Calculated properties

r2SCAN+rVV10 gives the reaction Mo(NtBu)2(NMe2)2 → Mo(NtBu)2(NMe2)* + NMe2* (Mo(NtBu)2(NMe2)2 = bis(tert-butylimido)bis(dimethylamido)molybdenum) on clean copper (111) surface (1.48 nm² periodic slab model) a d_TS(Mo–N) of the bond cleaved in the reaction of 3.27 Å, a minimum possible magnitude of the transition state's imaginary frequency of 82 cm⁻¹ and a zero-point energy correction to the transition-state energy relative to the separated reactants of -0.03 eV.
r2SCAN on r2SCAN+rVV10 geometries predicts that the reaction Si-CH3 + HF → Si-F + CH4 of one molecule with one Si-CH3 bond in organosilicate glass (SiCOH) with one methyl group to three Si (modelled as Si30C10O55H30) (at one 1.83 Å bond picked for a low product, with the attacked Si bonded to 3 O and 1 C, and the leaving C to 3 H and 1 Si at angles of 110°, 111° and 112° to the bond) (remark: the same calculation in r2SCAN+rVV10 missed its lab check on reaction energies; the glass is a bond-switching model) has an energy change on reaction (starting from the free gas and the empty glass, by-product lost to the gas phase, negative if energetically favoured) of -1.78 eV.
r2SCAN-D4//rev-vdW-DF2 gives solid Co(C9H15O2)3 (C9H15O2 has SMILES CCCCC(C(C)=O)=C(C)[O-]) (molecular crystal, space group P-1, 2 formula units per primitive cell) (remark: the same calculation in rev-vdW-DF2 missed its lab check on differences between like compounds) a sublimation energy at 0 K without ZPE of 182.2 kJ/mol, an enthalpy of sublimation at 298 K of 177.7 kJ/mol and a D4 dispersion contribution to the static sublimation energy of 118.5 kJ/mol.
ωB97M-V//ωB97X-D3(BJ) predicts that Cl-atom loss from the weakly bound gas-phase complex NFCl⁻ to give NF⁻ (remark: not checked against measurements; a ground state's spin is unsure) has a 0 K dissociation energy of 3.45 eV.
DFT-r2SCAN gives an O atom (bonded to 3 Ga; 2.50 Å from the defect) at an O vacancy holding two H (charge 0; as two H on metals; the missing O was bonded to 3 Ga; nearest metals Ga at 1.7 Å, Ga at 1.9 Å, Ga at 2.1 Å, Ga at 2.9 Å and Ga at 3.2 Å) in amorphous Ga2O3 (remark: not checked against measurements; a learned potential made the glass; with the core hole its sign may differ) an initial-state oxygen 1s core-electron binding energy minus its mean value in the film without defects of 0.14 eV and an O 1s BE shift (initial state only, same atom, defective minus pristine) of 0.08 eV.
optB88-vdW//rev-vdW-DF2 gives Al(N(CH3)2)(Me-amd) adsorbed on Al-terminated θ-CuAl2(001) (Me-amd: N,N'-dimethylacetamidinate) (remark: the same calculation in rev-vdW-DF2 missed its lab check) a formation energy taking Al(s), CH4(g), NH3(g) and H2(g) as the reference states of 3.07 eV.
one-shot HSE06 on r2SCAN+rVV10 orbitals and geometries predicts that an antipolar o-ZrO2 (100) film (Pbca, freestanding, 4 cation layers thick) (Miller indices referred to a 10.1 × 5.3 × 5.1 Å cell, clean surface) (remark: not checked against measurements; the k-mesh can miss a band edge) has an ionisation energy (mean of both faces) of 8.14 eV, an electron affinity averaged over both surfaces of 2.87 eV and a calculated bandgap (counting any surface states) of 5.27 eV.
r2SCAN+rVV10 predicts that a 3-atom Mo cluster on bare NiSi(010), in the setting Pnma, whose b is the shortest axis (most stable isomer identified, with any surface reaction) (remark: may include a change of the surface itself; it reacts with the surface, and a lower structure may well be missing; the thin slab distorts; the surface is metastable, as it has a lower form) has a min. d(Mo–Mo), intracluster of 2.59 Å, a shortest interatomic distance to Si in the surface of 2.35 Å, a cluster net charge from Bader analysis of 1.01 e, a net Hirshfeld spin moment of the cluster of 0.7 Bohr magnetons and an adhesion energy of the cluster to the support, without cluster relaxation energy (positive = attractive) of 14.30 eV.
HSE06 on r2SCAN+rVV10 geometries predicts that a bilayer of WSSe (S-W-Se from the bottom) in AbA BcB stacking (sites lettered from the bottom, anions in capitals) (remark: not checked against measurements) has a calculated bandgap of 1.45 eV.
optB88-vdW//rev-vdW-DF2 predicts that the surface step C2H5* + O* → CH3CH* + OH* on the (111) face of platinum (remark: the same calculation in rev-vdW-DF2 missed its lab check) has a ΔE‡ from the separately adsorbed reactants of 1.37 eV.
a collision-limit estimate on PBE0-D3(BJ) predicts that the gas-phase reaction RhCp(CO)(PMe3) → RhCp(CO) + PMe3 (remark: not checked against measurements; a ground state's spin is unsure) has a log10 of the upper limit to the high-pressure-limit rate constant (s⁻¹) at 200 °C of -9.2, a log10 of the upper limit to the high-pressure-limit rate constant (s⁻¹) at 300 °C of -4.2 and a log10 of the upper limit to the high-pressure-limit rate constant (s⁻¹) at 400 °C of -0.8.
PBEsol + Boltzmann transport with a constant mean free path gives orthorhombic Lu3Cu3Ga8 [Immm, orthorhombic] (structure optimized with r2SCAN, axes chosen so that c > b > a) (remark: the same calculation in r2SCAN missed its lab check; the mean Hall coefficient's sign depends on the scattering that is assumed) an ordinary R_H at 295 K (H ∥ a, low-field limit, negative if electron-like) of -1.99 ×10⁻¹⁰ m³/C, an ordinary Hall coefficient for B ∥ b and ω_cτ ≪ 1 at 295 K (R_H < 0 for electrons) of -3.45 ×10⁻¹⁰ m³/C, a R_H (ordinary, B → 0, B ∥ c, T = 295 K, negative if electron-like) of 1.65 ×10⁻¹⁰ m³/C and an orientationally averaged weak-field ordinary Hall coefficient at 295 K of -1.26 ×10⁻¹⁰ m³/C.
DFT-r2SCAN gives wurtzite AlN co-doped with Ca (16.7% of cation sites) and Zr (16.7% of cation sites) ((0001) film, 0% biaxial strain, one Al32Ca8Zr8N48 SQS) (remark: not checked against measurements) a lattice parameter a of 3.310 Å and a unit-cell dimension along the c axis of 5.161 Å.
r2SCAN-D4//ωB97X-D3(BJ) predicts that the gas-phase dissociation SeMeCl → SeCl + CH3 (remark: not checked against measurements) has a dissociation energy at 0 K of 2.41 eV.
PBE0-D3(BJ)//ωB97X-D3(BJ) predicts that the gas-phase ion-pair formation e⁻ + SiH3CH2SiH2Me → CH3SiH2CH2SiH2⁺ (rearranged) + H⁻ + e⁻ (parent molecule: 1,3-disilabutane) (remark: not checked against measurements) has a 0 K thermochemical limit for the reaction of 9.38 eV.
CCSD(T)//PBE0-D3(BJ) predicts that the gas-phase reaction Rh(EtCp)(chd) → Rh(chd) + EtCp (chd: 1,3-cyclohexadiene) (remark: not checked against measurements; a structure keeps a stray imaginary mode) has a bond dissociation enthalpy (BDE) at 298 K of 474.5 kJ/mol.
optB88-vdW//r2SCAN+rVV10 predicts that the reaction Ru(tmm)(CO)3 → Ru(tmm)(CO)2* + CO* (Ru(tmm)(CO)3 = tricarbonyl(trimethylenemethane)ruthenium) at a full inhibitor layer of acetylacetone (enol) (bound by Hacac → C5H7O2* + ½ H2; 2.5 per nm²), less one molecule per cell, on clean ruthenium (0001) surface (1.57 nm² periodic slab model) (remark: not checked against measurements) has a reaction energy to the adsorbed products, relative to the separated reactants of -2.17 eV.
DFT-PBEsol gives Ba-substituted m-phase ZrO2 (P21/c) with a Ba cation fraction of 3.12% and a compensating O-vacancy fraction of 1.56% (+2% biaxial strain relative to the polar phase's (111) plane, lowest-energy orientation for this phase, one Zr31BaO63 SQS cell) (remark: not checked against measurements) a smallest of the three pseudocubic lattice parameters of 4.972 Å, an intermediate edge length of the pseudocubic cell of 5.144 Å and a max(a_pc, b_pc, c_pc) of 5.343 Å.
CCSD(T)//ωB97X-D3(BJ) gives the dissociation of gaseous SiCl2(AsH3) into SiCl2 and AsH3 (remark: not checked against measurements) a dissociation energy at 0 K of 0.13 eV.
CCSD(T)//ωB97X-D3(BJ) predicts that dissociative ionization of gas-phase WOBr4 by electron impact to give WOBr3⁺ + Br + 2e⁻ (remark: not checked against measurements; some of this molecule's thresholds have a large triples correction) has a 0 K thermochemical limit for the reaction of 9.81 eV.
PBEsol + a Boltzmann size-effect model gives B2 MgRh (single-crystalline, specularity parameter p = 0, average over crystal orientations) (remark: not checked against measurements; its bulk resistivity comes from a calculation that missed its lab check) an electrical resistivity at T = 295 K for a square cross-section interconnect line with 5 nm width of 20.1 μΩ·cm, an electrical resistivity at T = 295 K for a square cross-section interconnect line with 10 nm width of 12.5 μΩ·cm, an electrical resistivity at T = 295 K for a square cross-section interconnect line with 20 nm width of 8.61 μΩ·cm and an electrical resistivity at T = 295 K for a square cross-section interconnect line with 50 nm width of 6.32 μΩ·cm.
r2SCAN+rVV10 predicts that the reaction O-H* + O-HfCl3* → (O)2HfCl2* + HCl (later ligand exchange; following O-H* + HfCl4 → O-HfCl3* + HCl; the grafted Hf is bonded to two O and one OH of the surface; one surface proton has also moved) on hydroxylated HfO2 (monoclinic) (001), 7.6 bridging OH/nm^2 (1.06 nm² simulation cell) (remark: this method missed its lab check on barriers; may be largely strain; the saddle may be that of another motion) has an E_act of 1.49 eV, a reverse barrier relative to an intermediate state of 0.76 eV and a maximum uphill energy along the full pathway through desorption, from any state to any later one of 1.89 eV.
transition-state theory on optB88-vdW//r2SCAN+rVV10 predicts that tetrakis(dimethylamido)zirconium adsorbed on a full inhibitor layer of acetylacetone (enol) (bound by Hacac → C5H7O2* + ½ H2; 2.7 per nm²) on clean tungsten (110) surface (1.48 nm² periodic slab model) (remark: not checked against measurements; with estimated vibrations) has an Arrhenius E_des for intact molecular desorption at 250 °C of 0.83 eV, a log10(k_des/s⁻¹) for molecular desorption at 150 °C of 9.1, a log10(k_des/s⁻¹) for molecular desorption at 250 °C of 11.0 and a log10(k_des/s⁻¹) for molecular desorption at 350 °C of 12.3.
r2SCAN+rVV10 predicts that antipolar orthorhombic (Pbca) Hf0.5Zr0.5O2 doped with 6.25 cat.% Ni, charge-compensated by oxygen vacancies on 3.12% of the O sites (zero stress, one Hf15Zr15Ni2O62 special quasirandom structure (SQS)) (remark: not checked against measurements) has a smallest of the three pseudocubic lattice parameters of 5.004 Å, an intermediate edge length of the pseudocubic cell of 5.081 Å and a max(a_pc, b_pc, c_pc) of 5.219 Å.